the gas-phase ligand-exchange reaction TiI4 + AlH(CH3)2 → TiHI3 + Al(CH3)2I was studied in ωB97X-D3(BJ), where its length of the newly formed Ti–H bond in the first product equals 1.65 Å, its BO_Mayer(Ti–H) of the new bond in product 1 equals 0.97, its partial atomic charge (Hirshfeld) on Ti in product 1 equals 0.24 e, its new Al–I bond length in the second product equals 2.47 Å, its Mayer bond order of the new Al-I bond in the second product equals 1.13 and its charge on the aluminum centre in the second product by Hirshfeld partitioning equals 0.53 e.